{"formula": "monoclinic Hf₀.₅Zr₀.₅O₂, space group P21/c, with Sc on 12.5% and Mo on 6.25% of cation sites", "case": "relaxed lattice parameters and positions (zero stress), one Hf₁₃Zr₁₃Sc₄Mo₂O₆₄ SQS, no configurational averaging", "xc": "r2SCAN+rVV10", "effective coordination number of Mo": 5.9, "average length of bonds to Mo [angstrom]": 1.952, "effective coordination number of O": 3.3, "average length of bonds to O [angstrom]": 2.115}